First-principles data

Ta4Ti2C3 (space group P3m1, trigonal)
functional: r2SCAN
cell volume per atom: 13.6 Å3/atom

BaAuGe3 (space group I4mm), on the lattice of BaIrGe3
functional: r2SCAN
e-ph resistivity at 300 K (I ∥ ab): 11.27 micro-ohm cm
ρ_c (phonon-limited, 300 K): 62.25 micro-ohm cm
total EPC strength λ: 0.337
average distance an electron travels between collisions at 300 K: 12.97 nm

GeSi3 (space group R3m)
functional: Tersoff (force field)
cell volume per atom: 20.6 Å3/atom

In2Ag2SnSb (space group P4mm, tetragonal)
functional: HSE06
cell volume per atom: 24.4 Å3/atom

SrBaSSe (space group R3m, rhombohedral)
functional: LDA
cell volume per atom: 29.8 Å3/atom

Y2Zr2GeSi (space group P4mm, tetragonal)
functional: HSE06
remark: doubtful: it includes the strain energy of another functional's geometry
formation energy: -0.79 eV per atom

Cs2MoO2S2 (space group C2/c)
functional: DD-r²SCANH
calculated band gap: 4.77 eV

Cd4SSeTe2 (space group P3m1, trigonal)
functional: HSE06
calculated direct band gap: 0.966 eV
harmonic average of the effective mass of holes over crystal directions: 0.295 m_0

tetragonal SrC2 (space group I4/mmm), +2.4% biaxial strain in the (110) plane, other dimensions held
functional: PBEsol0
calculated direct band gap: 4.460 eV

HgPtCl6 (space group C2/m, monoclinic), uniaxial strain ∥ [001]: -1.5%
functional: vdW-DF
E_strain: 0.485 meV atom⁻¹
axial stress under uniaxial loading (tensile positive): -0.386 GPa

Fr2LuAgBr6 (space group Fm-3m)
functional: PBEsol
bulk modulus B: 27 GPa

BaTiV2O8 (space group P-3m1)
functional: r2SCAN
calculated band gap: 2.66 eV

KIn3F4 (space group Pm)
functional: mBJ
harmonic average of the effective mass of holes over crystal directions: 0.860 m_0

SnZnS2 (space group R-3m, rhombohedral)
functional: MACE-MPA-0 (machine-learned potential)
formation energy: -0.40 eV per atom

BaSr5Si2O10 (space group Fmm2, orthorhombic), (001) in-plane biaxial strain of -3.6%, no out-of-plane cell relaxation
functional: r2SCAN
lowest zone-center optical phonon frequency (negative if imaginary): 59.60 cm^-1
mean high-frequency relative permittivity: 3.376
static refractive index n(0) averaged over directions: 1.837

Mo2NbIr (space group P42/mmc)
functional: r²SCAN+SOC
formation energy: -0.22 eV per atom

CdHgZn2Se4 (space group I-4, tetragonal)
functional: Stillinger-Weber (force field)
remark: without LO-TO splitting
highest optical phonon frequency at Γ: 316 cm^-1

paramontroseite VO2 (space group Pnma), -2% biaxial strain in the (001) plane
functional: PBEsol
remark: without LO-TO splitting
highest optical phonon frequency at Γ: 658 cm^-1
measured: unstrained VO2 (low-temperature phase, P21/c): highest zone-centre phonon = 710 cm⁻¹ (infrared-active, E perpendicular to a_m, infrared spectroscopy)

Al2BNP2 (space group Cm)
functional: MACE-MPA-0 (machine-learned potential)
formation energy: -0.59 eV per atom

InTe (space group R3m, rhombohedral)
functional: r²SCAN+D3(BJ)
unit-cell parameter a: 4.318 Å
lattice parameter c: 26.74 Å
ρ_calc: 5.595 g/cm3
mean nearest-neighbour distance: 2.814 Å
shortest Te–X distance (X in the first shell): 2.847 Å
maximum first-shell Te–neighbour separation r_max: 2.848 Å
measured: InTe (tetragonal, I4/mcm): density = 6.29 g/cm³

Pb5Se7 (space group C2/m, monoclinic), using the Sn5Se7 cell parameters
functional: LDA
DOS within ~0.4 eV of E_F: 0.472 states/eV per atom

YAuO2 (space group R-3m, rhombohedral)
functional: r2SCAN
remark: doubtful
harmonic average of the effective mass of holes over crystal directions: 0.589 m_0

TaRuCoZn (space group F-43m)
functional: PBEsol
calculated band gap: 0.00 eV

Ba4CaSc3Sb4 (space group I-42m, tetragonal)
functional: PBEsol
cell volume per atom: 32.6 Å3/atom